{"compound": "rhombohedral β-CuCNS", "method": "PBEsol+D3(BJ)", "ΔEf [eV per atom]": 0.19}
{"compound": "TiZrCrMo3", "space_group": "R3m", "method": "PET-OMat-S (machine-learned potential)", "ΔEf [eV per atom]": -0.04}
{"compound": "MnMoN2", "space_group": "P63/mmc", "method": "DFT-PBEsol", "remark": "not the ground state", "ΔEf [eV per atom]": -0.40}
{"compound": "LaCuAgGe2", "space_group": "I-4m2", "method": "WC", "ΔEf [eV per atom]": -0.53}